First-principles data

DFT (PBEsol) run on MoRu in P-6m2, neutral Mo-site vacancy, under +1.6% of biaxial strain in the (0001) plane, 36-atom cell finished: mean outward shift of the defect site's first shell of neighbours = -0.029 Å, largest shift of a host atom = 0.054 Å
DFT (PBE) run on delta-HfN, neutral N-site vacancy, 32-atom cell finished: mean outward shift of the defect site's first shell of neighbours = -0.013 Å, largest shift of a host atom = 0.028 Å
DFT (PBEsol) run on GaAl11 in Amm2, neutral Al-site vacancy (site 7 of 8), 36-atom cell finished: mean outward shift of the defect site's first shell of neighbours = -0.039 Å, largest shift of a host atom = 0.052 Å
DFT (PBEsol) run on defect chalcopyrite CdGa2Te4, neutral Te-site vacancy, 35-atom cell finished: mean outward shift of the defect site's first shell of neighbours = -0.217 Å, largest shift of a host atom = 0.812 Å
DFT (PBEsol) run on Ta2O5 in Cmmm, neutral O-site vacancy (site 3 of 3), 28-atom cell finished: mean outward shift of the defect site's first shell of neighbours = -0.203 Å, largest shift of a host atom = 0.204 Å
DFT (PBEsol) run on Al2Cu in Pmmm, neutral Cu on the Al site (next to 8 Al and 4 Cu), 36-atom cell finished: mean outward shift of the defect site's first shell of neighbours = -0.046 Å, largest shift of a host atom = 0.120 Å
DFT (PBEsol) run on GeSi3O8 in C2, neutral Si-site vacancy (site 1 of 2), 24-atom cell finished: mean outward shift of the defect site's first shell of neighbours = -0.225 Å, largest shift of a host atom = 0.531 Å
DFT (PBE) run on Sc2BiFeO6 in R3, neutral Fe-site vacancy, 40-atom cell finished: mean outward shift of the defect site's first shell of neighbours = 0.332 Å, largest shift of a host atom = 0.362 Å